First-principles data

- U2NBiSe2 (space group P-4m2): GGA-PBEsol average DOS within approximately ±0.2 eV of the Fermi level 1.948 states/eV per atom, spin polarization around the Fermi energy 80.41 %, max. atomic spin moment m<sub>s</sub> 2.066 μ_B
- BaMoF6 (space group R-3): MS-B86bl (remark: doubtful: the average over energy may be far from the value at the Fermi level itself, and can even change the other way) average DOS within approximately ±0.2 eV of the Fermi level 0.997 states/eV per atom
- Cr3Si-type V<sub>3</sub>Ni, -3% [111] uniaxial strain: r²SCAN average DOS within approximately ±0.2 eV of the Fermi level 1.347 states/eV per atom, strain-induced change in total energy 8.029 meV per atom, axial stress under uniaxial loading (tensile positive) -6.849 GPa
- Ag1 Ru1 W2 (space group No. 123): GGA-PBEsol average DOS within approximately ±0.2 eV of the Fermi level 0.603 states/eV per atom, average Fermi velocity 4.642 10⁵ m/s, G<sub>H</sub> 126.1 GPa, modulus of elasticity (Hill average) 329.4 GPa, elastic modulus C<sub>11</sub> 374.0 GPa, elastic modulus C<sub>12</sub> 276.6 GPa
- Mg3 Si2 Zn4 (space group No. 189): HSE06 average DOS within approximately ±0.2 eV of the Fermi level 0.327 states/eV per atom
- Ba2 Ca1 Nb1 S6 (space group No. 12): r²SCAN average DOS within approximately ±0.2 eV of the Fermi level 0.784 states/eV per atom
- Al5 Cu2 Ni1 Ru2 (space group No. 8): r²SCAN average DOS within approximately ±0.2 eV of the Fermi level 0.395 states/eV per atom
- Hg1 Mg4 Se5 (space group No. 139): r²SCAN average DOS within approximately ±0.2 eV of the Fermi level 0.071 states/eV per atom
- B2 MoW (space group No. 221): HSE06 average DOS within approximately ±0.2 eV of the Fermi level 0.422 states/eV per atom, average Fermi velocity 6.601 10⁵ m/s
- Cr6 Ga1 Ge1 (space group No. 200): r²SCAN average DOS within approximately ±0.2 eV of the Fermi level 0.743 states/eV per atom
- 2H-TaTe<sub>2</sub>: LDA average DOS within approximately ±0.2 eV of the Fermi level 0.924 states/eV per atom
- Ba1 P2 Pd2 (space group No. 12), external pressure of 3 GPa: SOGGA (remark: doubtful) average DOS within approximately ±0.2 eV of the Fermi level 0.474 states/eV per atom
- Ge1 Pt4 Se5 (space group No. 166): GGA-PBEsol (remark: doubtful) average DOS within approximately ±0.2 eV of the Fermi level 0.442 states/eV per atom
- Ag2 In1 Sb1 (space group No. 123): LDA average DOS within approximately ±0.2 eV of the Fermi level 0.435 states/eV per atom, average Fermi velocity 9.170 10⁵ m/s
- Ta5Mn4Co (space group P4/mmm): GGA-PBEsol (remark: doubtful: two programs disagree under PBEsol) average DOS within approximately ±0.2 eV of the Fermi level 0.411 states/eV per atom, max. atomic spin moment m<sub>s</sub> 1.220 μ_B
- Co2 Ge1 Re1 (space group No. 225): r²SCAN-L average DOS within approximately ±0.2 eV of the Fermi level 0.861 states/eV per atom, average Fermi velocity 2.426 10⁵ m/s, spin polarization around the Fermi energy -23.29 %, max. atomic spin moment m<sub>s</sub> 1.771 μ_B
- Co1 Cu3 Pt2 (space group No. 47): HSE12s average DOS within approximately ±0.2 eV of the Fermi level 0.234 states/eV per atom, spin polarization around the Fermi energy -10.68 %, max. atomic spin moment m<sub>s</sub> 2.642 μ_B
- Cr1 N4 Nb3 (space group No. 166), keeping the Hf<sub>3</sub>CrN<sub>4</sub> lattice: GGA-PBEsol (remark: doubtful) average DOS within approximately ±0.2 eV of the Fermi level 0.522 states/eV per atom, max. atomic spin moment m<sub>s</sub> 2.326 μ_B
- Al3 Ni1 (space group No. 47): HSE06 average DOS within approximately ±0.2 eV of the Fermi level 0.303 states/eV per atom, average Fermi velocity 9.802 10⁵ m/s
- Fe4 Ni1 Pt1 (space group No. 65): WC average DOS within approximately ±0.2 eV of the Fermi level 0.986 states/eV per atom, spin polarization around the Fermi energy -6.58 %, max. atomic spin moment m<sub>s</sub> 2.563 μ_B
- rutile VO<sub>2</sub> (space group No. 136): GGA-PBEsol average DOS within approximately ±0.2 eV of the Fermi level 0.499 states/eV per atom, spin polarization around the Fermi energy 86.86 %, max. atomic spin moment m<sub>s</sub> 1.001 μ_B, energy relative to the fluorite phase -284.8 meV per atom
- CsNaLiNiO2 (space group I-4m2): r²SCAN average DOS within approximately ±0.2 eV of the Fermi level 0.812 states/eV per atom, spin polarization around the Fermi energy -100 %, max. atomic spin moment m<sub>s</sub> 0.802 μ_B
- Cr3 Ge2 V3 (space group No. 155): TPSS average DOS within approximately ±0.2 eV of the Fermi level 0.495 states/eV per atom
- Ni1 Pt3 Si4 Sr2 (space group No. 115): GGA-PBEsol average DOS within approximately ±0.2 eV of the Fermi level 0.481 states/eV per atom, G<sub>H</sub> 43.70 GPa, modulus of elasticity (Hill average) 117.4 GPa, elastic modulus C<sub>11</sub> 187.2 GPa, elastic modulus C<sub>12</sub> 75.62 GPa, elastic modulus C<sub>13</sub> 104.6 GPa
- δ′-Ti<sub>2</sub>N: WC average DOS within approximately ±0.2 eV of the Fermi level 0.429 states/eV per atom
- Pd5 Si1 Ta1 (space group No. 123): r²SCAN+D3(BJ)-ATM average DOS within approximately ±0.2 eV of the Fermi level 0.681 states/eV per atom
- Gd1 Te2 (space group No. 129), +2% [001] uniaxial strain: HSE06 (remark: doubtful) average DOS within approximately ±0.2 eV of the Fermi level 0.145 states/eV per atom
- Ca1 O1 Ru2 S5 (space group No. 8), +1% [100] uniaxial strain: r²SCAN average DOS within approximately ±0.2 eV of the Fermi level 0.379 states/eV per atom, strain-induced change in total energy 0.549 meV per atom, axial stress under uniaxial loading (tensile positive) 1.110 GPa
- Cu1 Fe3 Pt4 (space group No. 123): MVS average DOS within approximately ±0.2 eV of the Fermi level 0.579 states/eV per atom, spin polarization around the Fermi energy -52.31 %, max. atomic spin moment m<sub>s</sub> 3.232 μ_B
- O2 Si1 V1 (space group No. 166): LDA average DOS within approximately ±0.2 eV of the Fermi level 0.635 states/eV per atom, average Fermi velocity 3.679 10⁵ m/s
- Fe2 Pd3 Pt1 Rh2 (space group No. 47): GGA-PBEsol average DOS within approximately ±0.2 eV of the Fermi level 0.968 states/eV per atom, spin polarization around the Fermi energy -5.84 %, max. atomic spin moment m<sub>s</sub> 3.146 μ_B
- Co3 Cu4 Ta3 (space group No. 156): r²SCAN average DOS within approximately ±0.2 eV of the Fermi level 0.701 states/eV per atom, spin polarization around the Fermi energy -26.16 %, max. atomic spin moment m<sub>s</sub> 1.958 μ_B